Simulation summary

r2SCAN meta-GGA run on LiO₄TaV (P4₃22) finished: largest single-site spin moment (m_max) = 2.550 μ_B
PW91 run on EuHgInNa (P4/nmm) finished: calculated band gap = 0.00 eV
PET-OMAD-S (machine-learned potential) run on ordered Ni₂Ge₀.₂₅Si₀.₇₅ (Pm), -2.4% [001] uniaxial strain finished: E(ε) − E(0) = 4.773 meV per atom, uniaxial tensile stress (negative in compression) = -5.942 GPa
GW (G₀W₀@PBEsol) run on ordered GaP₀.₅As₀.₅ (P4̄m2) finished: calculated band gap = 1.50 eV [lab value: GaP0.5As0.5 (alloy, F-43m): band gap = 2.05 eV]